At the HSE06 ΔSCF on r2SCAN geometries level, an O atom (neighbours Ga at 1.90 Å (which has 4 O), Ga at 2.04 Å (5 O), Zn at 2.05 Å (4 O); 2.38 Å from the defect) at an O vacancy (charge +2; the missing O was bonded to 2 In, 1 Ga and 1 Zn; nearest metals In at 2.1 Å, Ga at 2.2 Å, Zn at 2.5 Å, Zn at 3.6 Å and In at 3.6 Å) in amorphous oxide with a metal composition of In:Ga:Zn = 1:3:2 (remark: not checked against measurements; a learned potential made the glass; without the cell's charged background, about 0.2 eV higher per unit of positive charge) shows an O 1s core-level shift (CLS) from the mean O binding energy in the pristine film of 0.14 eV.
According to r2SCAN, an In atom (bonded to 5 O; 3.90 Å from the defect) at an O vacancy (charge 0; the missing O was bonded to 3 In; nearest metals In at 1.9 Å, In at 2.4 Å, In at 3.1 Å, In at 3.7 Å and In at 3.8 Å) in In2O3 (amorphous) (remark: not checked against measurements; a learned potential made the glass; the structure isn't a minimum in HSE06; it may ionize in a larger cell; includes a lasting rearrangement of the glass; with the core hole its sign may differ) has an initial-state chemical shift of the In 1s binding energy from its mean in the defect-free film of -0.19 eV and an initial-state indium 1s core-electron binding energy minus that of the same atom without the defect of -0.18 eV.
According to r2SCAN+rVV10, the reaction O-H* + Ru(tmm)(CO)3 → O-Ru(CO)3(tmm·H)* (Ru(tmm)(CO)3 = tricarbonyl(trimethylenemethane)ruthenium) on amorphous SiO2 with a methylated surface, used as a model of SiOCH, having 2.8 Si-CH3 and 1.4 OH per square nanometer (lateral cell area: 1.45 nm²) (remark: one patch of a glass that a learned potential made; the saddle may be that of another motion; the slab may have a lower form) has a dTS(H–C) of the bond formed in the reaction of 1.87 Å, a dTS(Ru–O) of the bond formed in the reaction of 2.70 Å, an O–H separation at the saddle point for the bond that breaks of 0.99 Å, a lower bound on ν_imag of the transition state of 77 cm-1 and a ZPE correction to ETS (reference: separated reactants) of -0.02 eV.
At the HSE06 level, Si_Y in rhombohedral yttrium oxyfluoride (space group R-3m, #166) (Δμi = 0 for all elements, relative to the elemental phases) (remark: a hybrid suits this metal reservoir poorly; not checked against measurements) shows a formation energy with the Fermi level at midgap of 3.41 eV, a favoured charge state with the Fermi energy at the middle of the band gap of 1 e and an E_form at the VBM (q = +1) of 0.09 eV.